Simulation summary

- unmodified nickel (111), ordered monolayer of the sulfonic acid C12H26O3S (R-SO3H → RSO3* + ½ H2, R = dodecyl), 3.85 molecules per square nanometre, with 1 in the computational cell: r²SCAN+rVV10 on rev-vdW-DF2 geometries (remark: not checked against measurements; uncertain by about 0.2 μB) m_spin(coated FM slab) − m_spin(uncoated FM slab) 0.2 μB per molecule